r2SCAN+rVV10//rev-vdW-DF2 predicts that the conversion of adsorbed N2H4 to adsorbed NH2NH plus adsorbed hydrogen on Ru(0001) covered beforehand by 2.0 TMM per nm² (1.02 nm² cell, tmm: trimethylenemethane) (remark: the same calculation in rev-vdW-DF2 missed its lab check on clean surfaces' barriers; any barrier to entering the layer is left out) has a saddle-point energy with respect to the gaseous reactant of -0.75 eV.
r2SCAN+rVV10//rev-vdW-DF2 predicts that the reaction H2* → 2 H* on Mo(110) precovered with 2.3 PhEt per nm² (1.75 nm² cell, PhEt: ethylbenzene) (remark: the same calculation in rev-vdW-DF2 missed its lab check on clean surfaces' barriers; any barrier to entering the layer is left out) has a saddle-point energy with respect to the gaseous reactant of -0.42 eV.
RPBE//rev-vdW-DF2 predicts that the reaction IrCp(CO)2* → Ir(CO)2* + (Cp)* on Ir(111) precovered with 3.7 NH per nm² (1.61 nm² cell) (remark: the layer has a lower arrangement that the search missed; the search may have missed a lower arrangement of the layer) has a saddle-point energy with respect to the gaseous reactant of -0.19 eV and a ΔΔE_TS (covered − clean, each vs. gas phase) of 0.74 eV.